r²SCAN predicts that slip by 1/3[2$\bar{1}$$\bar{1}$0] on the (0001) plane in Ru in P6$_3$/mmc, #194 has a slip vector length of 2.704 Å. LAK on r²SCAN geometries predicts that an O atom (bonded to 2 In and 2 Zn; 2.78 Å from the defect) at an O vacancy (charge 0; the missing O was bonded to 1 In and 3 Zn; nearest metals Zn at 1.6 Å, In at 1.6 Å, Zn at 2.3 Å, Zn at 3.0 Å and Zn at 3.1 Å) in low-density a-InGaZnO$_4$ (ρ = 4.75 g/cm³) (remark: such values missed their lab check; a learned potential made the glass; includes a lasting rearrangement of the glass) has a quadrupole coupling C_Q of ¹⁷O of 2.24 MHz. transition-state theory on HSE06-D3(BJ)//r²SCAN+rVV10 predicts that the reaction O-H* + Ru(cymene)(chd) → O-Ru(chd)(cymene·H)* (Ru(cymene)(chd) = (1,3-cyclohexadiene)(p-cymene)ruthenium) at a full inhibitor layer of (dimethylamino)trimethylsilane (bound by SiMe3(NMe2) + H* → SiC3H9* + C2H7N; 2.8 per nm²), less one molecule per cell, on amorphous SiO$_2$ with 4.1 OH per 100 Å² of surface (1.45 nm² slab cell, gas phase at 10 Pa) (remark: not checked against measurements; one patch of a glass that a learned potential made; the slab has a lower form; with estimated vibrations) has a log10 of the rate constant of the reaction from the adsorbed state in s⁻¹ (250 °C) of -12.7. non-spin-polarized r²SCAN+rVV10//rev-vdW-DF2 gives the reaction NH3* → NH2* + H* on Mo(321) (remark: the same calculation in rev-vdW-DF2 missed its lab check; these minima needn't be the lowest) a forward barrier from the local minimum just before the transition state of 0.622 eV and a reverse barrier from the local minimum just after the transition state of 2.092 eV. r²SCAN+rVV10 gives Zn and Hf co-doped wurtzite GaN (8.33% and 8.33% of cation sites, respectively) ((0001) growth plane, 0% biaxial strain, one quasi-random Ga$_{40}$Zn$_4$Hf$_4$N$_{48}$ simulation cell, free of domain walls) (remark: not checked against measurements) an elastic constant C11 of 330 GPa, an elastic constant C12 of 139 GPa, an elastic constant C13 of 109 GPa, an elastic constant C33 of 336 GPa and an elastic constant C44 of 86 GPa. HSE06 gives magnesium at a substitutional site (MgSi) in Si (μ$_{tot}$(q = 0) = 2 μB, μ$_{tot}$(q = -1) = 1 μB) (remark: the spin is unsure; such values missed their lab check) an emission width at 0 K (hole capture at charge -1) of 0.11 eV. HSE06 predicts that lithium in an interstitial position (Li$_{i}$) in monoclinic HfO$_2$ (charge 0, spin 1/2, about C1 symmetry, nucleus: Hf with 7 O at 2.07 to 2.25 Å, 3.22 Å from the atom with the most spin) (remark: hardly checked against measurements for such a metal; this charge is never the stable one; the orbital term is left out, and may be large; the isotropic part lacks core polarization) has a principal ¹⁷⁷Hf hyperfine value (smallest in size) of -6.56 MHz, a principal ¹⁷⁷Hf hyperfine value (middle in size) of -22.1 MHz and a principal ¹⁷⁷Hf hyperfine value (largest in size) of -24.8 MHz. ωB97M-V//ωB97X-D3(BJ) predicts that gaseous CH3OO (name: methylperoxyl radical) has a O 2p share of the extra electron's orbital in the relaxed anion of 94 % and a root-mean-square radius of the extra electron's orbital in the relaxed anion of 1.2 Å.